Calculations on MgCdHg<sub>2</sub>S<sub>4</sub> (Cm) with PBEsol yield an E<sub>form</sub> of -0.61 eV/atom.
Calculations on LuHOSe (P2<sub>1</sub>/m) with BLYP (remark: doubtful: it includes the strain energy of another functional's geometry) yield an E<sub>form</sub> of -1.92 eV/atom.
Calculations on SrGeF6 (Fm-3m) with BEEF-vdW yield an E<sub>form</sub> of -3.15 eV/atom.
With PET-MAD-S 1.6 (machine-learned potential), we obtain for KTlCl<sub>4</sub> (I4<sub>1</sub>/a) an E<sub>form</sub> of -1.39 eV/atom.
With HSE06, we obtain for Li<sub>2</sub>Ga<sub>2</sub>Se<sub>3</sub>Te (C2) an E<sub>form</sub> of -0.96 eV/atom.
With PET-MAD-S 1.6 (machine-learned potential), we obtain for ZnCdI<sub>4</sub> (P222<sub>1</sub>) an E<sub>form</sub> of -0.87 eV/atom.
With PET-MAD-S 1.6 (machine-learned potential), we obtain for Sc<sub>2</sub>CuSn (F-43m) an E<sub>form</sub> of -0.06 eV/atom.
With OFR2, we obtain for W<sub>2</sub>RuPt (Pmmm) an E<sub>form</sub> of -0.12 eV/atom.
With rev-vdW-DF2, we obtain for YAu2Cd (Fm-3m) (remark: doubtful: it includes the strain energy of another functional's geometry) an E<sub>form</sub> of -0.70 eV/atom.
With PET-OMAD-S (machine-learned potential), we obtain for TiCu2 (P6/mmm) an E<sub>form</sub> of -0.13 eV/atom.
Calculations on Ge<sub>7</sub>Si<sub>9</sub> (R3m) with PET-OMAD-S (machine-learned potential) yield an E<sub>form</sub> of 0.01 eV/atom.
With PBEsol, we obtain for Ga5P4Sb (Imm2) an E<sub>form</sub> of -0.32 eV/atom.
With rSCAN, we obtain for tetragonal GeRb₂S₄Zn (No. 121) an E<sub>form</sub> of -1.02 eV/atom.
With r2SCAN-L, we obtain for Ta<sub>2</sub>W<sub>7</sub> (P-3m1) an E<sub>form</sub> of -0.08 eV/atom.
With LDA, we obtain for Ga<sub>2</sub>SeTe<sub>2</sub> (R-3m) (remark: doubtful: it includes the strain energy of another functional's geometry) an E<sub>form</sub> of -0.16 eV/atom.
Calculations on AuCuGa<sub>2</sub>Se<sub>4</sub> (I-42m) with PET-MAD-S 1.6+D3(BJ) (machine-learned potential) yield an E<sub>form</sub> of -0.44 eV/atom.
Calculations on Ga2Al2P3Sb (P3m1) with AM05 (remark: doubtful: it includes the strain energy of another functional's geometry) yield an E<sub>form</sub> of -0.33 eV/atom.
Calculations on GeSi4C5 (Cm) with r2SCAN (remark: doubtful: it includes the strain energy of another functional's geometry) yield an E<sub>form</sub> of 0.64 eV/atom.
Calculations on ZrTaSi (I4/mmm) with optB86b-vdW yield an E<sub>form</sub> of -0.72 eV/atom.
Calculations on MoZn<sub>2</sub>Ga (P4/mmm) with PBEsol yield an E<sub>form</sub> of -0.05 eV/atom.
With PBEsol, we obtain for Mg<sub>4</sub>HgZnTe<sub>6</sub> (P3m1) an E<sub>form</sub> of -0.62 eV/atom.
With PET-OMat-S (machine-learned potential), we obtain for Ti<sub>3</sub>Mo<sub>2</sub>Zn (P4/mmm) an E<sub>form</sub> of -0.14 eV/atom.
With r2SCAN, we obtain for Au<sub>3</sub>PS<sub>4</sub> (P-43m) an E<sub>form</sub> of 0.03 eV/atom.
Calculations on Sc2HfZrTi4Sb4 (Amm2) with MS0 yield an E<sub>form</sub> of -0.71 eV/atom.
Calculations on TiMoSi (Ima2) with AM05 (remark: doubtful: it includes the strain energy of another functional's geometry) yield an E<sub>form</sub> of -0.63 eV/atom.
Calculations on YNi<sub>2</sub>GeP (I4mm) with HSE06 (remark: doubtful: it includes the strain energy of another functional's geometry) yield an E<sub>form</sub> of -0.96 eV/atom.
With r2SCAN, we obtain for ScIn<sub>3</sub>Bi<sub>2</sub>O<sub>4</sub> (Amm2) an E<sub>form</sub> of -1.40 eV/atom.
Calculations on La4Ni3PtBi4 (P-43m) with MACE-MPA-0 (machine-learned potential) yield an E<sub>form</sub> of -0.79 eV/atom.
Calculations on Pb<sub>6</sub>SSe<sub>5</sub> (C2/m) with PET-OMAD-S (machine-learned potential) yield an E<sub>form</sub> of -0.53 eV/atom.
With HSE06, we obtain for Mg<sub>4</sub>AuSn (I422) an E<sub>form</sub> of -0.22 eV/atom.
Calculations on CsKH<sub>2</sub> (R3m) with LDA yield an E<sub>form</sub> of -0.28 eV/atom.
Calculations on TlCdSbCl<sub>6</sub> (P312) with MACE-MPA-0 (machine-learned potential) yield an E<sub>form</sub> of -1.13 eV/atom.